DFT results

NbS2H, ultrathin sheet; r2SCAN+rVV10; calculated direct band gap: 3.153 eV
GaSe, sheet, two layers, parallel, Se over Se; HSE06+D3; calculated direct band gap: 2.529 eV; binding energy per unit area between the two layers: 0.137 J/m^2
VSe2H, ultrathin sheet; HSE06+D3; calculated direct band gap: 2.660 eV
nickel dioxide, ultrathin sheet, bilayer, one layer rotated by 180°, O directly above Ni; rVV10; calculated direct band gap: 1.250 eV